Calculated properties

thermal ALD of MoSi2 on Mo/Si-terminated tetragonal MoSi2(110) from MoO2Cl2, then SiH3CH3 (doses: 10 Pa for 2 s then 100 Pa for 10 s, with 5 s purges) was studied in a mean-field microkinetic model on optB88-vdW//rev-vdW-DF2 (worse than guessing on published processes) (remark: this model missed its lab check; saturation is unsure, as dense layers rebuild the surface; no growth of MoSi2, with solid C favoured; that may be false, as this functional puts deposition too far uphill), where its net growth per cycle of molybdenum at a deposition temperature of 100 °C equals 0.00 atoms/nm², its net growth per cycle of silicon at a deposition temperature of 100 °C equals 0.00 atoms/nm², its net growth per cycle of molybdenum at a deposition temperature of 200 °C equals 0.00 atoms/nm² and its net growth per cycle of silicon at a deposition temperature of 200 °C equals 0.00 atoms/nm². thermal ALD of Mo onto the Mo(110) surface, MoCp2Cl2 pulse then B2H6 pulse (doses: 10 Pa for 2 s then 100 Pa for 10 s, with 5 s purges) was studied in a mean-field microkinetic model on rev-vdW-DF2 (worse than guessing on published processes) (remark: this model missed its lab check; the precursor already loosens a ligand as it lands; the model has no sink for the precursor's carbon, so any that stays limits growth; no growth of Mo, with solid MoB2 favoured; that may be false, as this functional puts deposition too far uphill), where its net growth per cycle of molybdenum at a deposition temperature of 100 °C equals 0.00 atoms/nm².